Calculated properties

Ge₂In₂La in #164 by optB88-vdW → formation energy from the elements -0.38 eV atom⁻¹
AuCs₃K₂Sb₂ in #166 by PET-MAD-S 1.6+D3(BJ) (machine-learned potential) → formation energy from the elements -0.64 eV atom⁻¹
magnesium orthotitanate in #12 by DFT-r2SCAN → formation energy from the elements -3.10 eV atom⁻¹ [observed: Mg2TiO4 (Fd-3m): formation enthalpy -2164 kJ/mol (298 K)]
AlHfNi₆ in #187 by r2SCAN+rVV10 → formation energy from the elements -0.39 eV atom⁻¹